hexagonal Cs<sub>3</sub>Ni<sub>2</sub>ZnF<sub>9</sub> (#194)
functional: r²SCAN
max. atomic spin moment m<sub>s</sub>: 1.760 μ_B

Cs2RbCrF7 (Cmmm)
functional: PBE+U
max. atomic spin moment m<sub>s</sub>: 2.010 μ_B

cubic perovskite KNiF3 (Pm-3m)
functional: PW91
max. atomic spin moment m<sub>s</sub>: 1.596 μ_B
measured: ordered moment = 2.2 μB (cubic, for Ni, 4.2 K)

cubic W<sub>6</sub>Co<sub>16</sub>Ge<sub>6</sub>Si (#225)
functional: PBE
max. atomic spin moment m<sub>s</sub>: 0.000 μ_B

Eu3ScBi5 (Cmcm)
functional: PBE+U
max. atomic spin moment m<sub>s</sub>: 6.750 μ_B

monoclinic CsCrP<sub>2</sub>Se<sub>7</sub> (#5), at 1.5 GPa
functional: PBE
max. atomic spin moment m<sub>s</sub>: 2.824 μ_B

tetragonal HfVO<sub>4</sub> (#115)
functional: PBE
max. atomic spin moment m<sub>s</sub>: 1.045 μ_B

Cd2MnZnTe4 (Cm)
functional: HSEsol
max. atomic spin moment m<sub>s</sub>: 4.497 μ_B